HfZrO4 (Pc), W on Hf's site next to a vacancy of O, polar orthorhombic phase, Hf and Zr in alternate (001) planes, charge +1, spin 1/2, on the O site with 2 Hf and 2 Zr at a mean 2.19 Å, about C1 symmetry, nucleus: W with 6 O at 1.94 to 2.16 Å, part of the defect and with the most spin
functional: DD-PBE0 on HSE06 geometries
remark: transition-metal guests' couplings missed their lab check; much of the isotropic part may be the PAW potential's error; the PAW potential made test molecules' isotropic parts too large; the orbital term is left out, and may be large; the isotropic part lacks core polarization
¹⁸³W isotropic hyperfine coupling constant: -171 MHz

monoclinic HfO2 (No. 14), defect pair of the oxygen self-interstitial and a tungsten dopant on a hafnium site, charge +1, spin 1/2, about C1 symmetry, nucleus: W with 7 O at 1.87 to 2.29 Å, part of the defect, 3.72 Å from the atom with the most spin
functional: DD-PBE0 on HSE06 geometries
remark: transition-metal guests' couplings missed their lab check; this charge is never the stable one; the PAW potential made test molecules' isotropic parts too large; the isotropic part lacks core polarization
¹⁸³W isotropic hyperfine coupling constant: -0.76 MHz

C (Fd-3m), W on C's site, charge -1, spin 1/2, about D2d symmetry, nucleus: W with 12 C at 1.86 to 2.60 Å, part of the defect and with the most spin
functional: PBEsol on HSE06 geometries
remark: transition-metal guests' couplings missed their lab check; much of the isotropic part may be the PAW potential's error; the PAW potential made test molecules' isotropic parts too large; the orbital term is left out, and may be large; the isotropic part lacks core polarization
¹⁸³W isotropic hyperfine coupling constant: -47.5 MHz